Calculated properties

compound & space group & system & functional & remark & result \\
\hline
Ti (titanium) & #194 & lithium interstitial defect (Li$_{i}$) & r²SCAN & - & Li magnetic moment 0 μB; relaxation volume 12.9 Å³; d$_{min}$(Li-Ti) 2.16 Å \\
gas-phase dissociation CrCp(OH) → Cr(OH) + Cp & - & - & CCSD(T)//ωB97X-D3(BJ) & not checked against measurements & bond dissociation energy at 0 K 3.57 eV \\
ordered Mg$_{0.5}$Zn$_{0.5}$Se & #115 & silver dopant on a zinc site (Ag$_{Zn}$), alloy with an ordered atomic arrangement & DD-RSH-CAM & a lower state may be missing; this method missed its lab check on levels & free-to-bound emission linewidth at 300 K (electron capture in charge state 0) 0.29 eV \\
amorphous Ga2O3 & - & Ga atom (neighbours O at 1.83, 1.83 and 1.94 Å; H at 1.58 Å; nearest metal Ga at 3.05 Å; 1.58 Å from the defect) at an O vacancy holding one H (charge +1; as H on metal; the missing O was bonded to 3 Ga; nearest metals Ga at 1.9 Å, Ga at 2.2 Å, Ga at 2.6 Å, Ga at 2.7 Å and Ga at 2.9 Å) & LAK on r²SCAN geometries & such values missed their lab check; a learned potential made the glass; the sign means little, as η is near 1 & quadrupole interaction constant C_Q of the ⁷¹Ga nucleus -26.5 MHz; η (EFG) 0.91 \\